Calculated properties

ωB97M-V//ωB97X-D3(BJ) gives gaseous ZnCl2(NCMe) (name: (acetonitrile)dichlorozinc) a proportion of Zn 4s character in the extra electron's orbital at the fragmented anion geometry of 57 %, a proportion of Cl 3p character in the extra electron's orbital at the fragmented anion geometry of 23 %, a fraction of the fragmented anion's excess-electron orbital lying outside the occupied free-atom shells of 16 % and an excess-electron orbital RMS radius, dissociated anion of 2.1 Å. ωB97M-V//ωB97X-D3(BJ) gives gaseous ZnEt2(PMe3) (name: diethyl(trimethylphosphine)zinc) (remark: the ion is at best metastable) a proportion of Zn 4s character in the extra electron's orbital at the fragmented anion geometry of 29 %, a proportion of C 2p character in the extra electron's orbital at the fragmented anion geometry of 14 %, a proportion of C 2s character in the extra electron's orbital at the fragmented anion geometry of 7 %, a fraction of the fragmented anion's excess-electron orbital lying outside the occupied free-atom shells of 47 % and an excess-electron orbital RMS radius, dissociated anion of 2.8 Å.